Hf0.5Zr0.5O2 with the monoclinic P21/c structure, Bi acceptors on 12.5% of the cation sublattice, O-site vacancies (3.12%) providing charge compensation (unstressed, disorder represented by a single Hf14Zr14Bi4O62 quasirandom cell) was studied in DFT-HSE06, where its average clamped static dielectric constant equals 20.7, its lowest principal low-frequency permittivity at constant strain, electronic plus ionic equals 17.4, its second-largest principal static permittivity at constant strain equals 20.9 and its ε_max^S (static, largest principal value) equals 23.9.

Within ωB97X-D3(BJ), gaseous GeH2FCl (name: chlorofluorogermane) is found to have a zero-point vibrational energy (ZPVE) of 0.543 eV, a harmonic wavenumber of the lowest-frequency vibration of 198 1/cm and a max. harmonic vib. freq. of 2250 1/cm.